Computed values

Crystal & Symmetry & Method & Formation energy [eV per atom] \\
\hline
Al$_4$P$_3$As & R3m, no. 160 & MACE-MPA-0 (machine-learned potential) & -0.6 \\
LaGaO3 & Pm-3m & r²SCAN & -3.0 \\
CoPdNi & P3m1 & SevenNet-0 (machine-learned potential) & 0.1 \\
Ta$_2$Nb$_3$C$_2$N$_3$ & Amm2, no. 38 & r²SCAN & -1.0 \\